First-principles data

At the r²SCAN+rVV10 level, Ac3SnS3 [C2] shows a magnetization M of 0.00 μB per atom.

According to r²SCAN+rVV10, full-Heusler Co2TiSi has a magnetization M of 0.50 μB per atom. In experiments on it, the saturation moment per atom is 0.49 μB (L2_1).

According to r²SCAN+rVV10, Cs2PbPdBr6 [No. 225] has a magnetization M of 0.00 μB per atom.

According to r²SCAN+U, LaAc3Fe4O12 [No. 131] has a magnetization M of 0.00 μB per atom.

At the r2SCAN level, EuNiAl4 [No. 51] shows a magnetization M of 1.19 μB per atom.

At the r2SCAN level, Mg16NbAl12 [No. 217] shows a magnetization M of 0.00 μB per atom.

According to r²SCAN+U+rVV10, Rb2FeCl4 [No. 139] has a magnetization M of 0.00 μB per atom.

According to r2SCAN, CaCo2 [Fd-3m] has a magnetization M of 0.94 μB per atom.